First-principles data

When tetragonal RhCo(110) (space group P4/mmm, tetragonal) (9.2 Å thin film) is calculated with PBEsol, the net spin moment is 1.11 μ_B/atom. We ran EV93 on a (001) film of MnBiSe₂Br (roughly 13 Å in thickness, outermost Bi sites occupied by Sb) and found that its net spin moment is 1.00 μ_B/atom. When tetragonal CaMnRhP₂(100) (space group I4̄m2, tetragonal) (5.9 Å thin film) is calculated with PBEsol (remark: doubtful), the net spin moment is 0.21 μ_B/atom. When rhombohedral MnNiSTe (space group R3m, rhombohedral) is calculated with TASK (remark: doubtful), the net spin moment is 0.91 μ_B/atom.